CuAl2-type iron digermanide, +1% uniaxial strain parallel to [100] / r²SCAN / net magnetization 0.58 μB per atom
Cr5Fe (Cmmm) / GGA-PBEsol (remark: doubtful: two programs disagree under PBEsol) / net magnetization 0.30 μB per atom
Ba3CaTi4O10 (I4/mmm) / rMS-RPBEl / net magnetization 0.05 μB per atom
HfVCSi (R3m) / GGA-PBEsol / net magnetization 0.09 μB per atom
VH4 (C2/c), same cell size and shape as SnH4 / r²SCAN+rVV10 / net magnetization 0.20 μB per atom
Co2PtNi (Pmma) / r²SCAN / net magnetization 1.22 μB per atom
FeCo4Al5 (P4/mmm) / MGGAC / net magnetization 0.09 μB per atom
NaBaVF6 (P312), +1% biaxial strain in (0001), no Poisson relaxation / rSCAN / net magnetization 0.22 μB per atom
Mn2Pt10AsP (I4/mmm), FM spin arrangement / HISS / net magnetization 0.72 μB per atom
Sn2VS3Te3 (P3m1) / mBEEF / net magnetization 0.15 μB per atom
WVSSe2Te (P3m1), same cell size and shape as WMoSSe2Te / LDA / net magnetization 0.09 μB per atom
Mg2ScCrO6 (C2/m), on the lattice of Mg2ScMoO6 / HSE / net magnetization 0.10 μB per atom
CaMnTeSO8 (P3m1) / HSE / net magnetization 0.42 μB per atom
K4Co7O16 (P21) / r²SCAN (remark: doubtful: two programs disagree under PBEsol) / net magnetization 0.41 μB per atom
Mn2Ga3 (P4/m), AFM, alternating (001) planes / MGGAC / net magnetization 0.00 μB per atom
HfZrMoTiO8 (P222), -0.8% uniaxial strain along [010] / r²SCAN+SOC / net magnetization 0.17 μB per atom